Simulation summary

Calculations on MgZn$_3$Se$_3$Te (space group P3m1, No. 156) ((11-20) biaxial strain, ε = +1%) with HSE yield a calculated minimum vertical band gap of 1.401 eV, a strain energy E$_s$ of 1.529 meV/atom and a mean in-plane stress σ$_∥$ (positive = tensile) of 0.962 GPa.
With r²SCAN+D3(BJ)-ATM, we obtain for KZrF$_5$ (space group Immm, No. 71) a calculated minimum vertical band gap of 6.797 eV.